compound, symmetry, system, functional, remark, energy of substitution [eV]
SCOC, I4/mmm, "S substituting for Cl, substituted fraction x = 1/10", PET-OMAD-S (machine-learned potential), -, 2.20
Hf2Ti3N4, P-3m1, "O substituting for N (site 2 of 2), substituted fraction x = 1/16", GGA-PBEsol, -, -1.44
Ba3Ga2Al3, P63/mmc, "In substituting for Ga, substituted fraction x = 1/8", GGA-PBEsol, -, 0.12
Na3InCl6, R-3, "Br substituting for Cl, substituted fraction x = 1/18", LDA, doubtful: it includes the strain energy of another functional's geometry, 0.34
La3Sb, Pm-3m, "Si substituting for Sb, 1 in 8", HSE06, -, 1.59
Rb4CuSi2O7, P-1, "N substituting for O (site 3 of 4), substituted fraction x = 1/14", SevenNet-0+D3(BJ) (machine-learned potential), -, 5.33
NiAs-type titanium(II) selenide, P63/mmc, "Ir substituting for Ti, substituted fraction x = 1/18", HSE06, "doubtful: the cells may differ in a second way, such as a distortion that only some of them made, so their differences needn't come from the stated change", 3.22
Au2Sn2Sb, Cmc21, "Pb substituting for Sn (next to 3 Au and 1 Sb), substituted fraction x = 1/12", OFR2, doubtful: it includes the strain energy of another functional's geometry, 0.06
ordered Hf0.5Ti4.5Ge3, P312, "As substituting for Ge, substituted fraction x = 1/12", PET-OMAD-S (machine-learned potential), -, -0.60
BaCrS2, P4/nmm, "Al substituting for Cr, substituted fraction x = 1/8", r²SCAN, -, -0.26
NbIr3, Pm-3m, "Ru substituting for Nb, 1 in 8", SevenNet-l3i5 (machine-learned potential), -, 2.35
Y4Rh3Pd, P4/mmm, "Ir substituting for Rh (site 3 of 3), substituted fraction x = 1/12", BEEF-vdW, -, -0.08